Calculated properties

| formula | symmetry | system | theory | remark | result |
|---|---|---|---|---|---|
| Mo growth on Mo(111) by thermal ALD with alternating Mo(N(CH<sub>3</sub>)<sub>2</sub>)4 and O<sub>2</sub> pulses | - | doses: 10 Pa for 2 s then 100 Pa for 10 s, with 5 s purges | a mean-field microkinetic model on r²SCAN+rVV10//rev-vdW-DF2 (worse than guessing on published processes) | this model missed its lab check; the growth of metal is probably false, as such processes give oxides; the model has no sink for the precursor's carbon, so any that stays limits growth; saturation is unsure, as dense layers rebuild the surface | lowest temperature of the ALD window (scanned from 50 to 400 °C) 325 °C |
| tungsten mononitride (WN) | Pm-3m, #221 | helium trapped by the nitrogen vacancy, He next to 5 N, including the vacancy's formation, He taken from He gas, removed N referred to the pure element | DFT (r2SCAN) | not checked against measurements; a site further from the vacancy may bind it more | solution energy (without zero-point energy) 4.53 eV; solution energy (with zero-point energy) 4.65 eV |
| Ba,Ta co-doped antipolar orthorhombic Pbca HfO<sub>2</sub> with 3.12% Ba and 6.25% Ta on the cation sites | - | zero external stress, random alloy modelled by one Hf<sub>29</sub>Ta<sub>2</sub>BaO<sub>64</sub> SQS | HSE06 on r²SCAN+rVV10 geometries | not checked against measurements | highest filled level relative to the polar Pca21 phase's (aligned at the anions) 0.08 eV; lowest empty level relative to the polar Pca21 phase's (aligned at the anions) 0.00 eV |
| rutile SnO<sub>2</sub>, clean (110) surface | - | ordered monolayer of the carboxylic acid C13H26O2 (R-COOH → RCOO* + H*, R = dodecyl, H* on a surface anion), coverage 3.11 molecules nm⁻², 2 per surface cell | optB88-vdW on rev-vdW-DF2 geometries | not checked against measurements; sensitive to the slab's thickness | reaction energy per molecule (from the uncoated surface and the gas, negative if favourable) -3.74 eV |
| PtSSe (Se/Pt/S, bottom to top) atop monolayer SnS<sub>2</sub>, AbC AcB stacking | - | registry given bottom first, anions in caps, strained to a shared lattice constant a | rev-vdW-DF2 with spin-orbit coupling | not checked against measurements | valence band maximum relative to the vacuum above (at 0.41 of the way from Γ to K) -6.427 eV; share of the valence band maximum on layer 1 from the bottom 2 %; share of the valence band maximum on layer 2 from the bottom 98 %; conduction band minimum relative to the vacuum above (at M) -6.027 eV; share of the conduction band minimum on layer 1 from the bottom 94 %; share of the conduction band minimum on layer 2 from the bottom 6 % |
| bare Pt(111) | - | B atom (in BCl2; bonded to 2 Cl, and to 2 Pt of the surface) of the adsorbed product of the step BCl3 → BCl2* + Cl*, coverage 0.94 per nm² | PBEsol ΔSCF on r²SCAN+rVV10 geometries | its lab check passed, but had no case like this; the program warned about the relaxation's electronic state; the product may have lower forms | core-level B 1s binding energy (from the Fermi level, calibrated to one measured line) 190.46 eV |
| short-circuited Cr(111)/HfO<sub>2</sub>(111)/Cr(111) capacitor with the film in the ferroelectric Pca2_1 phase | - | 6-cation-plane slab, chromium in the bcc structure strained in plane to fit the ferroelectric, abrupt interfaces, no domain walls, polarization taken relative to the cubic CaF2-type phase | PBEsol on r²SCAN+rVV10 geometries | the same calculation in HSE06 missed its lab check; the electrode is strained by up to 5.6%; sensitive to spin | electron barrier (interface that the polarization points away from) 1.17 eV; electron barrier (interface that the polarization points toward) 1.58 eV; hole barrier (interface that the polarization points away from) 3.24 eV; hole barrier (interface that the polarization points toward) 2.83 eV |
| InGaZnO4 | P2/m | W on In's site next to Zn on Ga's site, Ga and Zn ordered in rows, charge +1, spin 1/2, on the In site with 6 O at a mean 2.19 Å, about C1 symmetry, nucleus: Zn with 4 O at 1.96 to 2.04 Å, 3.61 Å from the atom with the most spin | hybrid DFT (HSE06) | the isotropic part lacks core polarization | principal ⁶⁷Zn hyperfine value (smallest in size) 4.83 MHz; principal ⁶⁷Zn hyperfine value (middle in size) 4.86 MHz; principal ⁶⁷Zn hyperfine value (largest in size) 5.72 MHz |
| MgZn<sub>7</sub>Se<sub>8</sub> | F-43m, #216 | B<sub>i</sub>, chemically ordered alloy | hybrid DFT (HSE06) | a lower state may be missing; the host's gap may be too narrow; this method missed its lab check | transition level above valence band (+1/0) 1.96 eV; transition level below conduction band (+1/0) 0.54 eV; transition level above valence band (0/-1) 2.28 eV; transition level below conduction band (0/-1) 0.21 eV |
| the reaction Ni(Me-amd)2(g) + 4 AlH3(N(CH3)3)(g) → NiAl3(s) + AlH2(Me-amd)(g) + CH3NC(CH3)NCH2(g) + 4 N(CH3)3(g) + 11/2 H2(g) | - | Me-amd: N,N'-dimethylacetamidinate | ωB97M-V with measured sublimation enthalpies and rev-vdW-DF2's formation energy of the solid | this method missed its lab check | reaction enthalpy at 298 K -1.68 eV |
| Ge(100)-(2×1), with one SH and one H on each dimer, and every SH on the same side of the row | - | Cl atom (in ClMoO2; bonded to Mo) of the adsorbed product of the step S-H* + MoO2Cl2 → S-MoO2Cl* + HCl, coverage 0.78 per nm² | r²SCAN ΔSCF on r²SCAN+rVV10 geometries | its lab check passed, but had no case like this; the product may have lower forms; less sure, as electrons probably drifted into a level that the hole pulls down | core-level Cl 2p3/2 binding energy (from the vacuum level of the adsorbate-free surface, calibrated to one measured line) 204.19 eV |
| bilayer of GaSe-type Ga2SSe (Se-Ga-Ga-S from the bottom) on GaSe in AbbA BaaB stacking | - | registry given bottom first, anions in caps, strained to a shared lattice constant a | DFT (LDA) | not checked against measurements | interlayer spacing between the facing atomic planes 3.153 Å; electrostatic potential step (vacuum above minus below) -223.5 mV; interlayer shear mode of rigid layers 13.6 cm-1; interlayer breathing mode of rigid layers 26.7 cm-1 |